CoGa$_{5}$Ni$_{4}$ (space group P4/mmm, No. 123)
functional: r²SCAN
number of 3d electrons per cobalt atom in filled states: 8.0
mean energy of the filled cobalt 3d states measured from the Fermi level: -1.85 eV
number of 3d electrons per nickel atom in filled states: 8.9
mean energy of the filled nickel 3d states measured from the Fermi level: -2.21 eV
number of 4s electrons per gallium atom in filled states: 1.1
mean energy of the filled gallium 4s states measured from the Fermi level: -7.88 eV